Simulation summary

We ran r²SCAN on an O atom (neighbours Zn at 1.90 Å (which has 4 O), Zn at 1.94 Å (4 O), Zn at 1.98 Å (4 O), In at 2.12 Å (4 O); 2.99 Å from the defect) at an O vacancy (charge +1; the missing O was bonded to 3 In; nearest metals In at 1.9 Å, In at 2.0 Å, In at 2.2 Å, Zn at 3.1 Å and In at 3.2 Å) in amorphous InGaZnO4 (remark: not checked against measurements; a learned potential made the glass; it may ionize in a larger cell; this form is never the stable one in HSE06) and found that its isotropic component of the ¹⁷O hyperfine tensor is -68.0 MHz, its smallest-magnitude principal value of the ¹⁷O hyperfine tensor is -55.0 MHz, its ¹⁷O hyperfine principal value (intermediate in magnitude) is -55.3 MHz and its principal ¹⁷O hyperfine coupling constant of largest magnitude is -93.7 MHz.